Relaxed structures from a DFT study of Mn on Al's site at the Al core of the 30° Shockley partial in AlAs (F-43m)

They can include metastable forms and reference structures, such as a clean host or a free molecule. Learned potentials proposed many of the starting structures, and made any amorphous part.

The defect in the perfect supercell (Al287As288Mn, charge -2, net moment 4.8 μB), relaxed in r2SCAN:
576
Lattice="20.8685 -19.675 0 20.8685 19.675 0 0 0 16.0646" pbc="T T T"
As 20.869 -17.216 0
Al 23.187 -16.397 0.001
As 16.232 -13.934 0
As 23.187 -13.938 0.001
Al 18.551 -13.116 0
Al 25.506 -13.117 0.001
As 11.595 -10.655 -0.001
As 18.55 -10.656 0.001
As 25.504 -10.659 0.002
Al 13.913 -9.836 0
Al 20.87 -9.838 0.001
As 13.914 -7.377 0
As 20.868 -7.379 0.001
As 27.808 -7.378 0.011
Al 9.276 -6.557 -0.001
Al 16.232 -6.558 0.001
Al 23.188 -6.56 0.001
As 9.277 -4.098 0
As 16.233 -4.099 0.001
As 23.19 -4.1 0.001
As 30.153 -4.104 -0.001
Al 4.636 -3.279 -0.001
Al 11.595 -3.277 0.001
Al 18.553 -3.28 0.001
Al 25.513 -3.283 -0.001
As 4.639 -0.82 0
As 11.595 -0.819 0.001
As 18.553 -0.821 0
As 25.51 -0.821 0
As 32.457 -0.802 0.01
As 39.419 -0.821 -0.001
Al 6.957 0.001 0
Al 13.914 0.002 0.001
Al 20.872 -0.001 0
Al 27.831 -0.003 -0.002
As 6.958 2.459 0.001
As 13.914 2.46 0
As 20.871 2.458 0
As 27.827 2.459 -0.001
As 34.782 2.464 0
Al 9.277 3.283 0.001
Al 16.233 3.281 0
Al 23.19 3.279 0
Al 30.145 3.281 -0.001
Al 37.1 3.281 -0.001
As 9.278 5.739 0
As 16.232 5.737 -0.001
As 23.189 5.738 -0.001
As 30.144 5.742 -0.001
Al 11.597 6.572 0
Al 18.549 6.562 0
Al 25.507 6.559 -0.001
Al 32.463 6.56 0
As 18.549 9.019 -0.001
As 25.508 9.018 -0.002
Al 20.866 9.839 -0.001
Al 27.825 9.839 -0.001
Al 13.925 9.856 0.017
As 13.938 12.279 0.036
As 27.827 12.298 -0.001
Al 16.219 13.1 0.016
As 23.188 15.576 -0.001
Al 20.866 19.673 0
Al 19.708 -16.398 2.008
As 19.709 -13.937 2.008
As 26.668 -13.935 2.009
Al 15.072 -13.116 2.008
Al 22.028 -13.118 2.009
As 15.072 -10.656 2.008
As 22.027 -10.658 2.01
As 28.988 -10.654 2.007
Al 10.435 -9.836 2.007
Al 17.391 -9.837 2.009
Al 24.347 -9.838 2.009
As 10.436 -7.377 2.007
As 17.391 -7.378 2.009
As 24.338 -7.379 2.013
As 31.309 -7.373 2
Al 12.754 -6.557 2.008
Al 19.71 -6.559 2.009
Al 26.658 -6.56 2.013
Al 33.646 -6.574 1.999
As 5.798 -4.098 2.007
As 12.755 -4.098 2.008
As 19.712 -4.1 2.009
As 26.668 -4.099 2.01
As 33.619 -4.105 2
Al 8.116 -3.278 2.008
Al 15.073 -3.278 2.009
Al 22.032 -3.281 2.009
Al 28.994 -3.285 2
Al 35.936 -3.288 1.999
As 1.161 -0.819 2.008
As 8.117 -0.819 2.008
As 15.074 -0.82 2.008
As 22.031 -0.821 2.008
As 28.986 -0.821 2.009
As 35.939 -0.823 2.005
Al 3.478 0 2.008
Al 10.436 0.002 2.009
Al 17.393 -0.001 2.008
Al 24.351 -0.002 2.007
Al 31.302 0.009 2.011
Al 38.256 -0.004 2.005
As 3.48 2.46 2.008
As 10.436 2.46 2.009
As 17.393 2.457 2.007
As 24.349 2.458 2.007
As 31.301 2.469 2.011
As 38.259 2.458 2.007
Al 5.799 3.281 2.008
Al 12.755 3.283 2.009
Al 19.711 3.279 2.008
Al 26.668 3.278 2.007
Al 33.622 3.281 2.008
As 12.755 5.739 2.008
As 19.711 5.738 2.007
As 26.667 5.739 2.007
As 33.622 5.741 2.008
Al 8.119 6.563 2.007
Al 15.078 6.551 2.014
Al 22.029 6.559 2.007
Al 28.985 6.56 2.007
As 15.08 8.999 2.016
As 22.03 9.018 2.006
As 28.985 9.02 2.007
Al 10.442 9.846 2
Al 17.391 9.838 2.011
Al 24.347 9.838 2.007
As 17.411 12.296 2.016
As 24.35 12.298 2.006
Al 19.719 13.115 2.013
Al 26.666 13.118 2.007
As 19.711 15.576 2.006
Al 22.026 16.395 2.007
As 20.869 -17.216 4.016
Al 23.188 -16.396 4.016
As 16.231 -13.937 4.016
As 23.189 -13.936 4.017
Al 18.55 -13.118 4.016
Al 25.508 -13.115 4.016
As 11.594 -10.655 4.016
As 18.55 -10.658 4.017
As 25.508 -10.656 4.017
Al 13.913 -9.837 4.016
Al 20.869 -9.838 4.017
Al 27.83 -9.835 4.015
As 13.913 -7.377 4.016
As 20.866 -7.379 4.019
As 27.827 -7.376 4.016
Al 9.277 -6.556 4.015
Al 16.231 -6.558 4.016
Al 23.185 -6.559 4.02
Al 30.153 -6.562 4.007
As 9.277 -4.097 4.016
As 16.233 -4.099 4.017
As 23.189 -4.099 4.018
As 30.146 -4.1 4.014
As 37.099 -4.102 4.013
Al 4.638 -3.278 4.016
Al 11.595 -3.278 4.017
Al 18.552 -3.28 4.016
Al 25.511 -3.28 4.016
Al 32.469 -3.285 4.007
As 4.639 -0.818 4.016
As 11.595 -0.819 4.017
As 18.553 -0.822 4.016
As 25.507 -0.82 4.017
As 32.462 -0.821 4.015
As 39.418 -0.822 4.015
Al -0.002 -0.002 4.015
Al 6.958 0.002 4.016
Al 13.914 0.001 4.017
Al 20.872 -0.001 4.016
Al 27.828 -0.002 4.015
Al 34.781 -0.004 4.013
As 6.958 2.461 4.017
As 13.915 2.459 4.017
As 20.871 2.458 4.015
As 27.826 2.459 4.016
As 34.781 2.458 4.015
Al 9.277 3.283 4.017
Al 16.235 3.274 4.019
Al 23.19 3.278 4.015
Al 30.143 3.284 4.018
Al 37.099 3.277 4.015
As 9.278 5.741 4.016
As 16.238 5.729 4.021
As 23.19 5.738 4.015
As 30.143 5.743 4.017
Al 11.598 6.564 4.016
Al 18.553 6.557 4.017
Al 25.507 6.558 4.015
Al 32.463 6.56 4.016
As 11.597 9.021 4.014
As 18.556 9.015 4.017
As 25.509 9.018 4.014
Al 13.92 9.839 4.015
Al 20.872 9.836 4.017
Al 27.826 9.84 4.014
As 13.915 12.296 4.026
As 20.881 12.296 4.019
As 27.828 12.299 4.014
Al 16.233 13.111 4.015
Al 23.194 13.117 4.017
As 23.19 15.577 4.015
Al 18.547 16.391 4.014
Al 19.709 -16.398 6.024
As 19.71 -13.937 6.024
As 26.668 -13.935 6.025
Al 15.072 -13.117 6.024
Al 22.029 -13.117 6.025
As 15.072 -10.657 6.024
As 22.029 -10.658 6.025
As 28.988 -10.655 6.025
Al 10.435 -9.835 6.024
Al 17.39 -9.838 6.024
Al 24.35 -9.837 6.025
As 10.436 -7.376 6.024
As 17.389 -7.378 6.025
As 24.348 -7.378 6.025
As 31.303 -7.376 6.024
Al 12.754 -6.557 6.024
Al 19.707 -6.559 6.025
Al 26.671 -6.56 6.025
Al 33.627 -6.561 6.024
As 5.799 -4.097 6.024
As 12.755 -4.098 6.025
As 19.71 -4.1 6.025
As 26.669 -4.099 6.025
As 33.62 -4.099 6.024
Al 8.117 -3.277 6.024
Al 15.073 -3.279 6.025
Al 22.03 -3.28 6.025
Al 28.991 -3.283 6.024
Al 35.94 -3.286 6.024
As 1.16 -0.82 6.024
As 8.118 -0.818 6.024
As 15.074 -0.82 6.025
As 22.029 -0.82 6.025
As 28.986 -0.821 6.024
As 35.94 -0.823 6.023
Al 3.478 0 6.024
Al 10.436 0.003 6.025
Al 17.394 -0.004 6.025
Al 24.349 -0.001 6.024
Al 31.306 -0.003 6.024
Al 38.257 -0.004 6.023
As 3.48 2.46 6.024
As 10.437 2.461 6.025
As 17.396 2.452 6.025
As 24.348 2.459 6.024
As 31.303 2.46 6.023
As 38.259 2.458 6.024
Al 5.799 3.281 6.025
Al 12.756 3.282 6.025
Al 19.713 3.277 6.025
Al 26.667 3.279 6.024
Al 33.622 3.277 6.024
As 12.756 5.74 6.025
As 19.714 5.735 6.024
As 26.666 5.739 6.023
As 33.622 5.739 6.024
Al 8.12 6.562 6.025
Al 15.077 6.557 6.025
Al 22.031 6.557 6.024
Al 28.983 6.563 6.023
As 15.076 9.014 6.024
As 22.034 9.016 6.024
As 28.984 9.022 6.023
Al 10.442 9.841 6.025
Al 17.394 9.836 6.024
Al 24.35 9.837 6.023
As 17.397 12.295 6.024
As 24.356 12.297 6.023
Al 19.713 13.114 6.023
Al 26.671 13.119 6.023
As 19.71 15.575 6.023
Al 22.027 16.395 6.023
As 20.869 -17.216 8.032
Al 23.188 -16.396 8.033
As 16.231 -13.937 8.032
As 23.189 -13.936 8.033
Al 18.55 -13.118 8.032
Al 25.508 -13.115 8.034
As 11.594 -10.655 8.031
As 18.55 -10.658 8.032
As 25.508 -10.656 8.033
Al 13.913 -9.837 8.032
Al 20.869 -9.838 8.033
Al 27.83 -9.835 8.036
As 13.913 -7.377 8.033
As 20.866 -7.379 8.032
As 27.827 -7.377 8.034
Al 9.277 -6.556 8.033
Al 16.231 -6.558 8.033
Al 23.185 -6.559 8.03
Al 30.153 -6.562 8.041
As 9.277 -4.097 8.032
As 16.233 -4.099 8.033
As 23.189 -4.099 8.033
As 30.146 -4.1 8.034
As 37.099 -4.102 8.034
Al 4.638 -3.278 8.032
Al 11.595 -3.278 8.033
Al 18.552 -3.28 8.034
Al 25.511 -3.28 8.033
Al 32.47 -3.285 8.041
As 4.639 -0.818 8.032
As 11.596 -0.819 8.033
As 18.553 -0.822 8.034
As 25.507 -0.82 8.032
As 32.462 -0.821 8.032
As 39.418 -0.822 8.032
Al -0.002 -0.002 8.032
Al 6.958 0.002 8.032
Al 13.914 0.001 8.033
Al 20.872 -0.001 8.034
Al 27.828 -0.002 8.032
Al 34.781 -0.004 8.034
As 6.958 2.461 8.033
As 13.915 2.459 8.033
As 20.871 2.458 8.034
As 27.826 2.46 8.031
As 34.781 2.458 8.031
Al 9.277 3.283 8.033
Al 16.235 3.274 8.031
Al 23.19 3.278 8.033
Al 30.143 3.284 8.029
Al 37.099 3.277 8.032
As 9.278 5.741 8.034
As 16.238 5.729 8.029
As 23.19 5.738 8.033
As 30.143 5.744 8.03
Al 11.598 6.564 8.034
Al 18.553 6.557 8.031
Al 25.507 6.559 8.032
Al 32.463 6.56 8.031
As 11.597 9.021 8.035
As 18.556 9.015 8.031
As 25.509 9.018 8.032
Al 13.92 9.839 8.034
Al 20.872 9.837 8.031
Al 27.826 9.84 8.032
As 13.915 12.297 8.021
As 20.881 12.296 8.027
As 27.828 12.299 8.033
Al 16.234 13.111 8.033
Al 23.194 13.117 8.029
As 23.19 15.577 8.031
Al 18.547 16.391 8.033
Al 19.708 -16.397 10.04
As 19.709 -13.937 10.04
As 26.668 -13.935 10.041
Al 15.072 -13.116 10.04
Al 22.028 -13.118 10.041
As 15.072 -10.656 10.04
As 22.027 -10.658 10.04
As 28.988 -10.654 10.043
Al 10.435 -9.836 10.04
Al 17.391 -9.837 10.04
Al 24.347 -9.838 10.041
As 10.436 -7.377 10.04
As 17.391 -7.378 10.041
As 24.339 -7.379 10.037
As 31.309 -7.373 10.048
Al 12.754 -6.557 10.041
Al 19.71 -6.559 10.041
Al 26.658 -6.56 10.038
Al 33.647 -6.574 10.049
As 5.798 -4.098 10.04
As 12.755 -4.098 10.041
As 19.712 -4.1 10.041
As 26.668 -4.099 10.04
As 33.62 -4.104 10.048
Al 8.116 -3.278 10.04
Al 15.073 -3.278 10.041
Al 22.032 -3.281 10.042
Al 28.994 -3.285 10.049
Al 35.936 -3.288 10.048
As 1.161 -0.819 10.039
As 8.117 -0.819 10.04
As 15.074 -0.819 10.041
As 22.031 -0.821 10.041
As 28.986 -0.821 10.039
As 35.94 -0.823 10.042
Al 3.478 0.001 10.04
Al 10.436 0.002 10.041
Al 17.393 0 10.042
Al 24.351 -0.002 10.041
Al 31.302 0.01 10.036
Al 38.256 -0.004 10.041
As 3.48 2.46 10.04
As 10.436 2.46 10.041
As 17.393 2.457 10.042
As 24.349 2.458 10.041
As 31.301 2.469 10.035
As 38.259 2.458 10.04
Al 5.799 3.281 10.041
Al 12.755 3.283 10.041
Al 19.711 3.279 10.041
Al 26.668 3.278 10.04
Al 33.622 3.281 10.039
As 12.755 5.739 10.042
As 19.711 5.738 10.041
As 26.667 5.739 10.04
As 33.622 5.741 10.039
Al 8.12 6.563 10.043
Al 15.078 6.552 10.035
Al 22.029 6.559 10.041
Al 28.985 6.56 10.039
As 15.08 9 10.032
As 22.03 9.018 10.041
As 28.985 9.02 10.04
Al 10.443 9.846 10.049
Al 17.391 9.838 10.037
Al 24.347 9.838 10.04
As 17.412 12.296 10.032
As 24.35 12.298 10.04
Al 19.719 13.115 10.033
Al 26.667 13.118 10.04
As 19.711 15.576 10.041
Al 22.026 16.395 10.04
As 20.869 -17.216 12.048
Al 23.187 -16.397 12.048
As 16.232 -13.934 12.047
As 23.187 -13.938 12.048
Al 18.551 -13.116 12.048
Al 25.506 -13.117 12.049
As 11.595 -10.655 12.048
As 18.55 -10.656 12.048
As 25.504 -10.659 12.048
Al 13.913 -9.836 12.048
Al 20.87 -9.838 12.049
As 13.914 -7.377 12.049
As 20.868 -7.379 12.049
As 27.808 -7.378 12.039
Al 9.276 -6.557 12.048
Al 16.232 -6.558 12.049
Al 23.188 -6.56 12.049
As 9.276 -4.098 12.048
As 16.233 -4.099 12.049
As 23.19 -4.1 12.049
As 30.153 -4.103 12.049
Al 4.637 -3.279 12.048
Al 11.595 -3.277 12.049
Al 18.553 -3.28 12.05
As 4.639 -0.82 12.048
As 11.595 -0.819 12.049
As 18.553 -0.821 12.049
As 25.51 -0.821 12.049
As 32.457 -0.802 12.037
As 39.419 -0.821 12.048
Al 6.957 0.001 12.048
Al 13.914 0.002 12.049
Al 20.872 -0.001 12.05
Al 27.831 -0.003 12.049
As 6.958 2.459 12.049
As 13.914 2.46 12.05
As 20.871 2.458 12.049
As 27.827 2.459 12.048
As 34.782 2.464 12.047
Al 9.277 3.283 12.049
Al 16.233 3.281 12.05
Al 23.19 3.279 12.049
Al 30.145 3.281 12.047
Al 37.1 3.281 12.048
As 9.278 5.739 12.05
As 23.189 5.738 12.048
As 30.144 5.742 12.047
Al 18.549 6.562 12.049
Al 25.507 6.559 12.048
Al 32.463 6.56 12.048
As 18.549 9.019 12.049
As 25.508 9.018 12.048
Al 20.866 9.839 12.048
Al 27.825 9.839 12.048
Al 13.925 9.856 12.032
As 13.939 12.28 12.012
As 20.871 12.298 12.049
As 27.827 12.298 12.048
Al 16.22 13.101 12.032
Al 23.186 13.116 12.048
As 23.188 15.576 12.048
Al 18.538 16.39 12.048
Al 20.866 19.673 12.047
Al 27.825 -9.836 12.053
Al 30.137 -6.572 12.066
As 37.096 -4.105 12.054
Al 25.513 -3.283 12.05
Al 32.476 -3.266 12.068
Al 34.78 0.001 12.051
As 16.232 5.737 12.05
Al 11.597 6.573 12.05
As 11.6 9.025 12.055
Al 19.713 -16.392 14.056
As 19.712 -13.933 14.056
As 26.66 -13.944 14.057
Al 15.073 -13.116 14.056
Al 22.03 -13.115 14.057
As 15.073 -10.656 14.056
As 22.028 -10.657 14.057
As 28.974 -10.674 14.057
Al 10.435 -9.836 14.056
Al 17.392 -9.837 14.057
Al 24.348 -9.837 14.057
Al 31.285 -9.819 14.057
As 10.436 -7.377 14.056
As 17.391 -7.378 14.057
As 24.345 -7.378 14.057
As 31.251 -7.395 14.056
Al 12.754 -6.557 14.057
Al 19.71 -6.559 14.057
Al 26.668 -6.563 14.058
Mn 33.616 -6.558 14.056
As 5.798 -4.098 14.056
As 12.755 -4.098 14.057
As 19.712 -4.1 14.057
As 26.671 -4.101 14.057
As 33.623 -4.047 14.056
Al 8.116 -3.277 14.056
Al 15.074 -3.278 14.057
Al 22.032 -3.281 14.057
Al 28.997 -3.287 14.056
Al 35.918 -3.267 14.056
As 1.159 -0.822 14.056
As 8.117 -0.819 14.057
As 15.074 -0.819 14.057
As 22.031 -0.821 14.057
As 28.989 -0.822 14.056
As 35.953 -0.803 14.056
Al 3.476 -0.002 14.056
Al 10.436 0.003 14.057
Al 17.393 0 14.057
Al 24.352 -0.002 14.057
Al 31.309 0.002 14.056
Al 38.263 0.009 14.056
As 3.476 2.456 14.057
As 10.436 2.461 14.057
As 17.393 2.458 14.057
As 24.349 2.458 14.056
As 31.303 2.464 14.056
As 38.265 2.468 14.056
Al 5.795 3.276 14.057
Al 12.755 3.286 14.057
Al 19.711 3.28 14.057
Al 26.668 3.278 14.056
Al 33.623 3.28 14.056
As 12.755 5.742 14.057
As 19.71 5.739 14.056
As 26.667 5.739 14.055
As 33.623 5.741 14.056
Al 8.11 6.552 14.057
Al 15.072 6.571 14.057
Al 22.028 6.559 14.056
Al 28.985 6.56 14.055
As 15.067 9.023 14.056
As 22.029 9.018 14.056
As 28.985 9.02 14.055
Al 17.382 9.844 14.056
Al 24.346 9.838 14.055
As 17.385 12.301 14.056
As 24.349 12.297 14.055
Al 19.698 13.113 14.055
Al 26.666 13.118 14.056
As 19.707 15.574 14.055
Al 22.023 16.393 14.056
Al 30.137 -6.574 16.045
Al 32.476 -3.266 16.044
Al 27.825 -9.836 16.062
As 37.096 -4.105 16.058
Al 34.78 0.001 16.061
As 11.599 9.025 16.059
As 20.871 12.298 16.062
Al 23.186 13.116 16.063
Al 18.538 16.39 16.063
